Calculated properties

crystal & system & theory & remark & result \\
\hline
gas-phase reaction TiCl3(Me-amd) → TiCl2(Me-amd) + Cl & Me-amd: N,N'-dimethylacetamidinato & PBE0-D3(BJ) & - & bond dissociation enthalpy (BDE) at 298 K 322.4 kJ mol⁻¹; entropy of reaction, ΔS_rxn (T = 298 K, P = 1 bar) 131 J/(mol K) \\
gas-phase reaction SbH2(tBu) → SbH2 + tBu & - & CCSD(T)//PBE0-D3(BJ) & - & bond dissociation enthalpy (BDE) at 298 K 212.7 kJ mol⁻¹ \\
the gas-phase reaction BaH2 → BaH + H & - & r²SCAN-D4//PBE0-D3(BJ) & not checked against measurements & bond dissociation enthalpy (BDE) at 298 K 239.8 kJ mol⁻¹ \\
the gas-phase reaction Ti(tBu)4 → Ti(tBu)3 + tBu & - & ωB97M-V//PBE0-D3(BJ) & - & bond dissociation enthalpy (BDE) at 298 K 200.5 kJ mol⁻¹; Gibbs free energy of reaction at 298 K and 1 bar 127 kJ mol⁻¹; Gibbs free energy of reaction at 500 K and 1 bar 80 kJ mol⁻¹; Gibbs free energy of reaction at 700 K and 1 bar 35 kJ mol⁻¹ \\
gas-phase reaction Sn(OH) → Sn + OH & - & ωB97M(2)//PBE0-D3(BJ) & not checked against measurements; spin-orbit coupling is treated only roughly & bond dissociation enthalpy (BDE) at 298 K 350.2 kJ mol⁻¹ \\
gas-phase reaction TaF4(OtBu) → TaF3(OtBu) + F & - & r²SCAN-D4//PBE0-D3(BJ) & - & bond dissociation enthalpy (BDE) at 298 K 591.2 kJ mol⁻¹ \\
gas-phase reaction CuCl(PH3) → CuCl + PH3 & - & r²SCAN-D4//PBE0-D3(BJ) & this method missed its lab check & bond dissociation enthalpy (BDE) at 298 K 198.8 kJ mol⁻¹ \\
the gas-phase reaction MoFCl4 → MoCl4 + F & - & ωB97M(2)//PBE0-D3(BJ) & - & bond dissociation enthalpy (BDE) at 298 K 326.2 kJ mol⁻¹ \\
gas-phase reaction Mo(nPr)F5 → MoF5 + nPr & - & PBE0-D3(BJ) & - & bond dissociation enthalpy (BDE) at 298 K 104.0 kJ mol⁻¹; entropy of reaction, ΔS_rxn (T = 298 K, P = 1 bar) 206 J/(mol K) \\
gas-phase reaction GeCl3I → GeCl3 + I & - & r²SCAN-D4//PBE0-D3(BJ) & - & bond dissociation enthalpy (BDE) at 298 K 232.0 kJ mol⁻¹ \\
gas-phase reaction ZnEt2(AsH3) → ZnEt2 + AsH3 & - & PBE0-D3(BJ) & not checked against measurements; a ligand is only loosely held & bond dissociation enthalpy (BDE) at 298 K 12.2 kJ mol⁻¹; entropy of reaction, ΔS_rxn (T = 298 K, P = 1 bar) 116 J/(mol K) \\
the gas-phase reaction Ge(nPr)Cl3 → GeCl3 + nPr & - & ωB97M-V//PBE0-D3(BJ) & - & bond dissociation enthalpy (BDE) at 298 K 318.9 kJ mol⁻¹; Gibbs free energy of reaction at 298 K and 1 bar 261 kJ mol⁻¹; Gibbs free energy of reaction at 500 K and 1 bar 220 kJ mol⁻¹; Gibbs free energy of reaction at 700 K and 1 bar 179 kJ mol⁻¹ \\
the gas-phase reaction BMe3(NH3) → BMe3 + NH3 & - & ωB97M(2)//PBE0-D3(BJ) & this method missed its lab check & bond dissociation enthalpy (BDE) at 298 K 58.9 kJ mol⁻¹ \\
the gas-phase reaction AsH2(tBu) → AsH(tBu) + H & - & ωB97M-V//PBE0-D3(BJ) & - & bond dissociation enthalpy (BDE) at 298 K 306.2 kJ mol⁻¹; Gibbs free energy of reaction at 298 K and 1 bar 271 kJ mol⁻¹; Gibbs free energy of reaction at 500 K and 1 bar 246 kJ mol⁻¹; Gibbs free energy of reaction at 700 K and 1 bar 220 kJ mol⁻¹ \\
gas-phase reaction MnCp(vtms)(CO)2 → MnCp(CO)2 + SiMe3(vinyl) & vtms: vinyltrimethylsilane & ωB97M(2)//PBE0-D3(BJ) & this method missed its lab check; far from the other functionals; a ground state's spin is unsure & bond dissociation enthalpy (BDE) at 298 K 241.5 kJ mol⁻¹ \\
gas-phase reaction WCl5(NH2) → WCl4(NH2) + Cl & - & ωB97M-V//PBE0-D3(BJ) & - & bond dissociation enthalpy (BDE) at 298 K 166.7 kJ mol⁻¹; Gibbs free energy of reaction at 298 K and 1 bar 125 kJ mol⁻¹; Gibbs free energy of reaction at 500 K and 1 bar 96 kJ mol⁻¹; Gibbs free energy of reaction at 700 K and 1 bar 67 kJ mol⁻¹ \\